First-principles data

formula & space group & case & method & remark & result & experiment \\
\hline
(110) cubic W6Fe6C surface & Fd-3m, No. 227 & top layer W2Fe3C, then Fe and, on the other side, top layer Fe, then 2 W & DFT (r2SCAN) & - & mean surface energy 3.20 J/m²; mean tensile surface stress averaged over directions 2.6 N/m & - \\
Pd13B2 & P-1 & (103) surface, ending in Pd13B2 over Pd13B2 & DFT (r2SCAN) & - & work function 5.07 eV & - \\
α-quartz silica & - & Au at an interstitial site, at the chemical potential limit most favorable to the defect & r2SCAN with HSE06 band edges & further charges may be stable & formation energy with Fermi level in mid gap 4.20 eV & - \\
monoclinic ordered Mg0.75Zn0.25O & Cm, No. 8 & Li dopant on a Zn site, at the chemical potential limit most favorable to the defect & r2SCAN with HSE06 band edges & further charges may be stable & formation energy with Fermi level at valence band top (charge 0) 1.45 eV; formation energy with Fermi level at valence band top (charge -1) 2.98 eV & - \\
monoclinic Sr2GaSiP & P21/m, No. 11 & P on the Si site & DD-RSH-CAM & further charges may be stable & transition level above valence band (+1/0) 0.41 eV; transition level below conduction band (+1/0) 0.01 eV & - \\
orthorhombic strontium hafnate & Pnma, No. 62 & Nb dopant on a Hf site & DD-RSH-CAM & - & emission width at 300 K (hole capture at charge 0) 0.76 eV & - \\
LaGa0.375Ti0.625O3 & Pnma, No. 62 & configurationally random alloy & r2SCAN+U & - & mixing energy 6.2 meV/atom; interaction parameter 0.133 eV per shared site; density 6.54 g/cm³; volume above Vegard's law 0.3 % & - \\
WOBr4 & I4 & Br on O's site, in equilibrium with the phases into which the crystal would decompose & r2SCAN+rVV10 with HSE06 band edges & - & formation energy with Fermi level in mid gap 0.93 eV & - \\
orthorhombic Ca3Ni & Cmcm, No. 63 & - & r2SCAN+rVV10 & - & exfoliation energy 60.1 meV/Å²; exfoliation energy 282 meV/atom; layer states at Fermi level 0.69 per eV per atom; layer work function 2.93 eV; layer thickness between outermost nuclei 4.17 Å & - \\
germanium & - & vanadium diffusing interstitially, 2+ charge state, unpaired electrons: 3 & RPA+ on r2SCAN's orbitals & r2SCAN's gap at that k-point is only 0.47 eV in one structure, and the RPA is unsure at small gaps & migration barrier (in all three dimensions) 1.03 eV & - \\
monoclinic Sr4AlNbO8 & P21/c, No. 14 & Al vacancy & hybrid DFT (HSE06) & - & transition level above valence band (+1/-1) 1.76 eV; transition level below conduction band (+1/-1) 2.85 eV; transition level above valence band (-1/-3) 2.07 eV; transition level below conduction band (-1/-3) 2.53 eV & - \\
(11-1) monoclinic Be2Ge2As3P surface & C2, No. 5 & top layer GeAs, then BeAs, from the bulk band edges & DFT (r2SCAN) & - & electron affinity 4.35 eV & - \\
monoclinic ordered Sc0.125Ga0.875N & Cm, No. 8 & Mg dopant on a Ga site, Wyckoff position 4b at (0.25, 0.25, 0.5), most favourable chemical potential limit for the defect & r2SCAN with HSE06 band edges & further charges may be stable & formation energy with Fermi level at valence band top (charge +1) 2.63 eV; formation energy with Fermi level at valence band top (charge 0) 1.98 eV; formation energy with Fermi level at valence band top (charge -1) 2.60 eV & - \\
trigonal LiInMo3O8 & P3m1, No. 156 & N dopant on an O site, 3d site at (0.5, 0.5, 0.32) & r2SCAN with HSE06 band edges & - & zero phonon line (electron capture at charge 0) 1.54 eV; relaxation energy (electron capture at charge 0) 0.52 eV; mean phonon energy (electron capture at charge 0) 66 meV; lower bound on the Huang Rhys factor (electron capture at charge 0) 7.9; classical barrier to nonradiative capture (electron capture at charge 0) 0.50 eV; emission peak if radiative (electron capture at charge 0) 1.02 eV & - \\
triclinic Sr2Sc2(B2O5)(BO3)2 & P-1, No. 2 & O vacancy, Wyck. 2i, x/a = 0.04, y/b = 0.24, z/c = 0.56 & r2SCAN with HSE06 band edges & - & emission width at 300 K (hole capture at charge 0) 0.91 eV & - \\
β-gallium oxide & - & Ge-Hf pair (Ge_{Ga}–Hf_{Ga}) & PBE0 & at or just beyond a band edge in HSE06 & transition level above valence band (+2/0) 4.60 eV; transition level below conduction band (+2/0) 0.30 eV & - \\
(011) orthorhombic PbTi2O5 surface & Pmmn, No. 59 & top layer O, then Pb, from the bulk band edges & DFT (r2SCAN) & - & ionization potential 5.96 eV & - \\
(40-1) monoclinic SrSe2F10 surface & C2/c, No. 15 & top layer a half-occupied layer of F, then SeF, F, F, a half-occupied layer of F, Sr, 2 F, F, F, SeF, SeF, F, F, 2 F and Sr & r2SCAN+rVV10 & - & filled surface states above valence top 0.10 eV; tensile surface stress averaged over directions 0.0 N/m & - \\
monoclinic zirconia & P21/c, No. 14 & La-Mg pair (La_{Zr}–Mg_{Zr}) & hybrid DFT (HSE06) & the host may rearrange around La_Zr–Mg_Zr(-1) & net spin moment (charge -1) 0 μB & - \\
(100) low-temperature Ag7PS6 argyrodite surface & - & top layer AgS (out of Ag2S), then Ag (out of Ag2S), Ag, Ag, 4 S, Ag, S, Ag, Ag, 2 P, Ag, Ag, S, Ag, 4 S, Ag, Ag, Ag2S and Ag2S & DFT (r2SCAN) & - & computed gap at face 1.16 eV & - \\
(110) monoclinic ScTeSe4 surface & C2/m, No. 12 & top layer a half-occupied layer of Te, then Se & r2SCAN+rVV10 & - & outer atoms move out from slab middle (Te) -0.04 Å & - \\
hexagonal silicon carbide & P63mc, No. 186 & - & DFT (r2SCAN) & - & cohesive energy 6.44 eV/atom; density 3.22 g/cm³ & SiC (4H, P63mc): density = 3.208 g/cm³ (288 K); SiC (zinc blende, F-43m): cohesive energy = 1185 kJ/mol \\
Hf0.938V0.062O2 & P21/c & random alloy & DFT (r2SCAN) & - & mean sizes of spin moments in atomic spheres (V) 0.81 μB & - \\
(001) double perovskite strontium magnesium tungstate surface & I4/m, No. 87 & top layer MgWO4, then Sr2O2, from the bulk band edges & hybrid DFT (HSE06) & - & ionization potential 7.04 eV & - \\